DFT results

H at the grain boundary of a Σ3 (112)[1$\bar{1}$0] symmetric tilt bicrystal of fcc Ir, interstitial, 5.52 solute atoms per nm²; LAK + Landauer transport (remark: the same calculation in r2SCAN missed its lab check on pure metals' clean boundaries; may not be converged); ΔRA relative to the clean boundary: -0.054 fΩ m²; AR: 0.549 fΩ m²; mean electron reflectivity: 51.9 %; specific Landauer conductance (per unit area): 0.9454 ×10¹⁵ S/m²